- gaseous SnHEt2, name: diethylhydridotin: ωB97X-D3(BJ) Sn-H distance (center to ligand) 1.731 Å, Sn-C distance (center to ligand) 2.159 Å, C-Sn-C angle 107 degrees, C-Sn-H angle 108 degrees
- gaseous SnH(NH2)2⁻, singlet, anion of: diamidohydridotin: ωB97X-D3(BJ) Sn-H distance (center to ligand) 1.797 Å, Sn-N distance (center to ligand) 2.144 Å, H-Sn-N angle 92 degrees, N-Sn-N angle 101 degrees
- gaseous SnH(NMe2)⁻, doublet, anion of: (dimethylamido)hydridotin: ωB97X-D3(BJ) Sn-H distance (center to ligand) 1.799 Å, Sn-N distance 2.124 Å, H-Sn-N angle 92 degrees
- gaseous SnH2Br⁻, singlet, anion of: bromodihydridotin: ωB97X-D3(BJ) Sn-H distance (center to ligand) 1.785 Å, Sn-Br distance 2.662 Å, smallest Br-Sn-H angle 93 degrees, largest Br-Sn-H angle 94 degrees, H-Sn-H angle 92 degrees
- the gas-phase ligand exchange Sn(CH3)4 + AlH3 → SnH(CH3)3 + AlH2(CH3): ωB97X-D3(BJ) Sn-H distance (new bond in the first product) 1.72 Å, Sn-H Mayer bond order (new bond in the first product) 0.93, Hirshfeld charge on the Sn in the first product 0.47 e, Al-C distance (new bond in the second product) 1.95 Å, Al-C Mayer bond order (new bond in the second product) 1.07, Hirshfeld charge on the Al in the second product 0.52 e
- gaseous SnH(NH2)⁻, doublet, anion of: amidohydridotin: ωB97X-D3(BJ) Sn-H distance (center to ligand) 1.802 Å, Sn-N distance 2.142 Å, H-Sn-N angle 92 degrees
- gaseous SnH2(NH2Me): PBE0-D3(BJ) Sn-H distance (centre to ligand) 1.783 Å, Sn-N distance (centre to ligand) 2.365 Å, intrinsic atomic orbital charge on the central Sn 0.13 e, Bader charge on the central Sn 0.79 e
- exchange reaction SnCl₄(g) + Si₂H₆(g) → SnHCl₃(g) + SiH₃SiH₂Cl(g): ωB97X-D3(BJ) Sn-H distance (new bond in the first product) 1.69 Å, Sn-H Mayer bond order (new bond in the first product) 0.91, Hirshfeld charge on the Sn in the first product 0.55 e, Si-Cl distance (new bond in the second product) 2.06 Å, Si-Cl Mayer bond order (new bond in the second product) 1.11, Hirshfeld charge on the Si at the reaction site in the second product 0.25 e
- gaseous SnH2Et2⁻, doublet, anion of: diethyldihydridotin: ωB97X-D3(BJ) (remark: the ion is at best metastable) Sn-H distance (center to ligand) 1.903 Å, Sn-C distance (center to ligand) 2.203 Å, C-Sn-C angle 100 degrees, smallest C-Sn-H angle 93 degrees, largest C-Sn-H angle 94 degrees, H-Sn-H angle 169 degrees
- gaseous SnH3(iBu): PBE0-D3(BJ) Sn-H distance (centre to ligand) 1.712 Å, Sn-C distance (centre to ligand) 2.154 Å, intrinsic atomic orbital charge on the central Sn 0.67 e, Bader charge on the central Sn 1.42 e
- gaseous SnH(OH)2, name: hydridodihydroxotin: ωB97X-D3(BJ) Sn-H distance (center to ligand) 1.737 Å, shortest Sn-O distance (center to ligand) 1.961 Å, longest Sn-O distance (center to ligand) 1.976 Å, smallest H-Sn-O angle 105 degrees, largest H-Sn-O angle 111 degrees, O-Sn-O angle 100 degrees
- gaseous SnH(OMe), name: hydrido(methoxo)tin: ωB97X-D3(BJ) Sn-H distance (center to ligand) 1.784 Å, Sn-O distance 1.964 Å, H-Sn-O angle 94 degrees